| Compound | Case | Theory | Remark | Energy change on adsorption of the intact molecule (negative if bound) [eV] |
|---|---|---|---|---|
| bare W(110) slab | MoO2Br2 adsorbed on a full inhibitor layer of bis(dimethylamino)dimethylsilane (bound by SiMe2(NMe2)2 → SiC4H12N* + C2H6N*; 1.3 per nm²), less one molecule per cell,, supercell area of 1.48 nm² | r2SCAN+rVV10 | not checked against measurements | -4.58 |
| bare TiN(100) | Mo(CO)6 adsorbed on a full inhibitor layer of benzaldehyde (bound by benzaldehyde → benzaldehyde*; 2.2 per nm²), less one molecule per cell,, 1.78 nm² cell | rev-vdW-DF2//r2SCAN+rVV10 | not checked against measurements; its electronic state is in doubt | -0.72 |